First-principles data

With ωB97M-V//PBE0-D3(BJ), we obtain for the gas-phase reaction MoCl3 → MoCl2 + Cl a ΔH_298K of reaction of 383.2 kJ/mol.

Calculations on the 180° domain wall on (11-20) in wurtzite Zn0.583Mg0.417O (the armchair inversion boundary, one random arrangement of 240 sites) with PBEsol on r2SCAN+rVV10 geometries (remark: not checked against measurements) yield a domain wall energy per unit area of 175 mJ/m² and a mean barrier for uniform one-step translation of the domain wall without kinks or nuclei of 123 mJ/m².

Calculations on a free-standing (001) film of 6 cation layers cut from polar orthorhombic (Pca21) HfO2 (polar axis c, 1×2 cell, with 2 × (OH⁻ added on the positive face and H⁺ added on the negative face), doped with 1 La for Hf and 1 interstitial H per 52 Å² cell, dopants in the outermost cation layer at the polarization's negative face) with r2SCAN+rVV10 (remark: not checked against measurements) yield an ECN_av(La) of 4.8, a mean La bond distance of 2.372 angstrom, a mean La Bader charge of 2.18 e, a shortest interatomic distance between La and H of 3.46 angstrom and an avg. bond-vector change (far from dopants) of 0.01 angstrom.

Calculations on the reaction H* + H* → H2(g) (recombinative desorption) at neighbouring atoms of two dimers in one row (Si-H and Si-H) on otherwise clean Si(001)-2×1, with one P atom in the nearest like top site that isn't bonded to the site (2.36 nm² cell) with transition-state theory on RPBE//r2SCAN+rVV10 (remark: r2SCAN+rVV10 missed its lab check on barriers; a bare dimer is flat rather than buckled in some state) yield a log10[k(400 °C)/s⁻¹] of -1.3, a log10[k(600 °C)/s⁻¹] of 2.2, a log10[k(800 °C)/s⁻¹] of 4.4 and a log10[k(1000 °C)/s⁻¹] of 6.0.

Calculations on CH<sub>2</sub>CH(ads) → CH<sub>2</sub>(ads) + CH(ads) on Al<sub>3</sub>Ti(110) with Al termination with RPBE//rev-vdW-DF2 yield an activation energy from the adsorbed reactant of 0.97 eV.

Calculations on MoO2Cl2 adsorbed on a full inhibitor layer of pinacolborane (bound by HBpin + H* → BC6H12O2* + H2; 1.7 per nm²), less one molecule per cell, on amorphous Si3N4 with 4.3 NH2 and 4.3 NH per nm² (1.16 nm² cell) with r2SCAN+rVV10 (remark: not checked against measurements; one patch of a glass that a learned potential made; the slab has a lower form) yield a molecular adsorption energy (negative if bound) of -1.47 eV.

Calculations on the vacancy-hydrogen pair (V<sub>O</sub>–H<sub>i</sub>) in B4 zinc oxide (net spin 1 μB at charge +2 and 0 μB at charge +1, in a metastable form at charge +1) with HISS (remark: one charge is never the lowest (negative U); the pair isn't bound at some charges; such values missed their lab check) yield an E<sub>rel</sub> (q = +2, from the q = +1 geometry) of 1.27 eV, a Huang–Rhys factor in charge state +2, starting from the geometry of charge state +1 of 74, a ħω_eff, charge state q = +2, along the +2/+1 configuration coordinate of 15 meV, an E<sub>rel</sub> (q = +1, from the q = +2 geometry) of 1.24 eV, a Huang–Rhys factor in charge state +1, starting from the geometry of charge state +2 of 59 and a ħω_eff, charge state q = +1, along the +2/+1 configuration coordinate of 19 meV.

Calculations on Ge on In's site in wurtzite InN (P63mc) with DD-RSH-CAM + a hydrogenic model with r2SCAN's band mass (remark: an unsure finite-size correction; this method missed its lab check) yield a (+/0) CTL above the VBM of 0.68 eV and a (+/0) CTL below the CBM of 0.00 eV.

Calculations on NbAs (niobium arsenide) (I4<sub>1</sub>md) with PBEsol + non-self-consistent spin-orbit coupling on rescaled r2SCAN geometries (remark: not checked against measurements) yield an area-normalized bulk ballistic conductance G<sub>bal</sub>/A along [1-10] at 300 K of 0.0523 ×10¹⁵ S/m².

With r2SCAN+rVV10//rev-vdW-DF2, we obtain for the reaction 5 CoSi(s) + Co(CO)4(g) → 3 Co2Si(s) + 2 SiO2(s) + 4 C(s) (remark: this method missed its lab check, putting depositions too far uphill) an E<sub>elec</sub>(products) − E<sub>elec</sub>(reactants) of -11.63 eV, a free energy of reaction, ΔG<sub>r</sub>, at 200 °C and a partial pressure of 1 bar for each gas of -9.82 eV, a free energy of reaction, ΔG<sub>r</sub>, at 300 °C and a partial pressure of 1 bar for each gas of -9.47 eV and a free energy of reaction, ΔG<sub>r</sub>, at 400 °C and a partial pressure of 1 bar for each gas of -9.12 eV.

Calculations on CO2 adsorbed on Ru(0001) with r2SCAN+rVV10//rev-vdW-DF2 (remark: the same calculation in rev-vdW-DF2 missed its lab check) yield an adsorption energy E<sub>ads</sub> (negative = bound) of -0.74 eV and a formation energy E<sub>f</sub> with respect to gaseous H<sub>2</sub>O, CH<sub>4</sub> and H<sub>2</sub> of 1.58 eV.

With dielectric-dependent range-separated hybrid r2SCAN, we obtain for the W_S defect in freestanding single-layer 2H-WS<sub>2</sub> at +2% biaxial strain a stable defect charge q (E<sub>F</sub> = midgap) of 0.00 e, a most positive thermodynamically stable charge of 1 e and a most negative stable charge state of -1 e.

With rev-vdW-DF2, we obtain for Si<sub>2</sub>H<sub>6</sub>* → 2 SiH<sub>3</sub>* on O-precovered Mo(110) (8.0 O/nm²) (1.12 nm² cell) (remark: this method missed its lab check on clean surfaces' barriers; the layer rearranges into a higher form than its reference, and a lower one may exist; an adsorbate has partly split; an adsorbed state may be short-lived; it may split as it lands) an activation energy from the adsorbed reactant of 0.55 eV.

With optB88-vdW//rev-vdW-DF2, we obtain for the (100) facet of Mo<sub>5</sub>Si<sub>3</sub> (pentamolybdenum trisilicide) (I4/mcm) (outer planes as cut: Si2/Mo2/Mo2Si2/Mo2 at depths of 0.0/0.9/1.6/2.4 Å, axes: 9.7 × 9.7 × 4.9 Å) (remark: not checked against measurements) a WF of 5.10 eV.

With r2SCAN, we obtain for interstitial C at the coincidence interface of C54 TiSi2(001) with bcc Ta(110) (one solute atom per 1.18 nm², matched at 6:15 surface cells, rotated by 10.7°, Ta strained by 1.6% and 0.2%, with a the shortest axis and c the longest) (remark: this method missed its lab check; an idealized interface, with no sites tried inside the Ta; the conductor would break within itself first) a free-surface minus interface segregation energy per solute atom (Rice-Wang, negative = embrittling), with the solute on the Ta fracture surface of -0.30 eV and a Δ(2γ_int), solute on the Ta fracture surface of -0.04 J/m^2.

Calculations on the band of the bend of OH bonded to Si (the highest in wavenumber of 3 such; one mode per cell) at the reacting site after the step O-H* + Si(nPr)(OMe)3 → O-Si(nPr)(OMe)2* + MeOH on hydroxylated α-cristobalite SiO<sub>2</sub>(101) (single silanols, 4.9 OH/nm²) (1.6 nm² cell) with r2SCAN+rVV10 (remark: such values missed their lab check in r2SCAN+rVV10; the product may have lower forms) yield a harmonic frequency of 1051 cm-1 and a harmonic frequency of the deuterated isotopologue (D replacing H) of 783 cm-1.

Calculations on the reaction CH3OH* → CH3* + OH* on N-terminated ε-TaN(10-11) with harmonic transition-state theory on rev-vdW-DF2 (remark: this method missed its lab check on barriers) yield a log10 of the forward rate coefficient in s⁻¹ at 200 °C of 3.3, a log10 of the forward rate coefficient in s⁻¹ at 300 °C of 5.0, a log10 of the forward rate coefficient in s⁻¹ at 400 °C of 6.2, a log10 k<sub>b</sub> (s⁻¹ per site, unit coverages) at 300 °C of -14.4 and a log10 of the reaction probability per incident gas molecule at 300 °C of 0.0.

Calculations on an isolated Be⁰–Re⁰ atom pair (lowest electronic state found, relative to the separate atoms) with scalar-relativistic LDA (remark: not checked against measurements) yield an interaction energy at a separation of 0.45 Å of 653.1 eV, an interaction energy at a separation of 0.5 Å of 475.7 eV and an interaction energy at a separation of 0.6 Å of 266.6 eV.

Calculations on an In atom (with a share of the trapped electrons; neighbours O at 2.14, 2.19, 2.25, 2.32 and 2.40 Å; nearest metal Zn at 2.73 Å; 2.82 Å from the defect) at interstitial H (charge -1; as a hydroxyl; nearest metals Zn at 2.4 Å, Zn at 2.6 Å, In at 2.8 Å, In at 2.8 Å and In at 2.9 Å) in a-InGaZnO<sub>4</sub> with LAK ΔSCF on r2SCAN geometries (remark: not checked against measurements; a learned potential made the glass; it may ionize in a larger cell; metals trap two of the electrons, and in HSE06 such forms are almost never as stable as charge +1; without the cell's charged background, about 0.2 eV higher per unit of positive charge) yield a XPS chemical shift ΔE<sub>b</sub> of the In 3d level relative to its mean in the defect-free film of -0.82 eV.

With harmonic transition-state theory on RPBE//rev-vdW-DF2, we obtain for CHCHCHCHCH* dissociation to CHCHCHCCH* + H* at the (111) surface of copper (remark: the barrier may be too low, as DFT didn't follow the whole path) a log10 of the forward rate coefficient in s⁻¹ at 200 °C of 2.6, a log10 of the forward rate coefficient in s⁻¹ at 300 °C of 4.5, a log10 of the forward rate coefficient in s⁻¹ at 400 °C of 5.9 and a log10 k<sub>b</sub> (s⁻¹ per site, unit coverages) at 300 °C of 5.8.

With ωB97M-V//ωB97X-D3(BJ), we obtain for the homogeneous gas reaction in which Co(CH<sub>2</sub>CHCH<sub>2</sub>)(CO)<sub>2</sub> oxidatively adds Si<sub>2</sub>H<sub>6</sub> to afford Co(CH<sub>2</sub>CHCH<sub>2</sub>)(SiH<sub>3</sub>)<sub>2</sub>(CO)<sub>2</sub> a quantum tunnelling correction factor at 100 °C from the Eckart model for the highest transition state of 1, a quantum tunnelling correction factor at 200 °C from the Eckart model for the highest transition state of 1, a quantum tunnelling correction factor at 300 °C from the Eckart model for the highest transition state of 1 and a quantum tunnelling correction factor at 400 °C from the Eckart model for the highest transition state of 1.

With LC-ωPBE-D3(BJ)/SMD//B3LYP-D4 with no outer waters, we obtain for the binding of neutral C<sub>2</sub>H<sub>4</sub>O<sub>2</sub> to [Ti(OH)<sub>4</sub>(H<sub>2</sub>O)<sub>2</sub>] in water yielding [Ti(C<sub>2</sub>H<sub>3</sub>O<sub>2</sub>)(OH)<sub>3</sub>(H<sub>2</sub>O)] and 2 H<sub>2</sub>O (ligand, in any protonation state: acetate) (remark: not checked against measurements, and ωB97M-V/SMD's mean absolute error on binding constants is 8.1 log units) a log K at 25 °C of 6.9.

Calculations on a near-interface O vacancy with added NH, for a-Al<sub>2</sub>O<sub>3</sub> on a-InGa<sub>3</sub>Zn<sub>2</sub>O<sub>8</sub> (0.7 Å into the amorphous Al2O3 from interface 1) with r2SCAN (remark: one site in one model; a metastable level in HSE06; the glass itself may hold the carrier; includes a wider rearrangement of the stack; the same calculation in HSE06 missed its lab check) yield a thermodynamic transition level ε(+2/+1) relative to the valence band maximum of amorphous InGa<sub>3</sub>Zn<sub>2</sub>O<sub>8</sub> of 1.33 eV.

Calculations on a polycrystalline C11b MoSi2 interconnect line with a 0.5 nm nonconducting liner (trench twice as deep as wide, 295 K, diffuse walls, grains as long as the conductor is wide) with r2SCAN + a Boltzmann-Landauer line model (remark: not checked against measurements; some of the line model's inputs missed their lab checks; the comparison may favor copper; the grain boundaries' resistance may depend on the cell; the grain boundaries' resistance may not be converged) yield a R/R_Cu for a Cu reference with 2 nm liner at 10 nm trench width of 21.3, a R/R_Cu for a Cu reference with 2 nm liner at 20 nm trench width of 28.7 and a R/R_Cu for a Cu reference with 2 nm liner at 50 nm trench width of 26.4.

With PBEsol + Boltzmann transport with a constant relaxation time, we obtain for rock-salt SnAs (Fm-3m) (r2SCAN structure) (remark: the same calculation in r2SCAN missed its lab check on Hall coefficients for a constant mean free path) an ordinary R<sub>H</sub> (295 K, B → 0) of -1.86 ×10⁻¹⁰ m³/C.

Calculations on the reaction MoO2Cl2 → MoO2Cl* + Cl* at a full inhibitor layer of 1,2,4-triazole (bound by triazole → C2H2N3* + ½ H2; 5.6 per nm²) on bare (100) face of TiN (1.78 nm² cell) with r2SCAN+rVV10 yield a Bader partial charge on the reacting Ti atom in the transition-state structure of 1.96 e, a Bader partial charge on the reacting Mo atom in the transition-state structure of 2.53 e and a Bader partial charge on the reacting Cl atom in the transition-state structure of -0.71 e.

With r2SCAN + a Boltzmann size-effect model, we obtain for Re3N (P-6m2) ((10-10) top surface, current along [-12-10], single crystal with fully diffuse surfaces) (remark: not checked against measurements; its bulk resistivity comes from a calculation that missed its lab check) a line resistivity at 295 K (5 nm CD, aspect ratio 1) of 33.2 micro-ohm cm, a line resistivity at 295 K (10 nm CD, aspect ratio 1) of 24.8 micro-ohm cm and a line resistivity at 295 K (20 nm CD, aspect ratio 1) of 20.6 micro-ohm cm.

With ωB97M-V//ωB97X-D3(BJ), we obtain for the gas-phase oxidative addition Ru(chd)(CO)2 + NH3 → RuH(NH2)(chd)(CO)2 (chd: 1,3-cyclohexadiene) a quantum tunnelling correction factor at 100 °C from the Eckart model for the highest transition state of 1.9, a quantum tunnelling correction factor at 200 °C from the Eckart model for the highest transition state of 1.5, a quantum tunnelling correction factor at 300 °C from the Eckart model for the highest transition state of 1.3 and a quantum tunnelling correction factor at 400 °C from the Eckart model for the highest transition state of 1.2.

Calculations on Ga on Hf's site next to a vacancy of O in HfZrO4 (Pc) (polar orthorhombic phase, Hf and Zr in alternate (001) planes, charge +1, on the O site with 2 Hf at 2.04 to 2.14 Å and 1 Zr at 2.17 Å, atom: O with 1 Ga at 1.96 Å, 2 Zr at 2.20 to 2.33 Å and 1 Hf at 2.44 Å, 2.0 Å from the defect) with r2SCAN yield an O Bader charge q (ground state) of -1.35 e and a defect-induced change in the Bader charge on oxygen of 0.00 e.

With rev-vdW-DF2 on r2SCAN+rVV10 geometries, we obtain for the reaction Si-N + H2 → Si-H + H-N of one molecule with one Si-N bond in silicon-rich amorphous SiN:H containing 13 at.% hydrogen (modeled as Si<sub>52</sub>N<sub>56</sub>H<sub>16</sub>) (at one 1.71 Å bond picked as typical, with the attacked Si bonded to 4 N, and the leaving N to 3 Si at angles of 105° and 117° to the bond) (remark: the same calculation in r2SCAN+rVV10 missed its lab check on reaction energies; the glass is a bond-switching model; the attacked bond doesn't fully break) an overall reaction energy from the free gas molecule and guest-free glass to the product (negative if downhill) of 1.09 eV.

With rev-vdW-DF2, we obtain for SiCl2CH3(ads) → SiClCH3(ads) + Cl(ads) on Si-terminated C54-phase TiSi2(111) (remark: not checked against measurements) a ΔE of reaction with adsorbates at infinite separation of 0.04 eV.

With PBEsol, we obtain for wurtzite AlN with Si on 18.8% of the cation sites and compensating vacancies on 6.25% of the cation sites (stress-free, one quasi-random Al36Si9N48 cell) (remark: the same calculation in r2SCAN+rVV10 missed its lab check) a kt² of 7.9 %.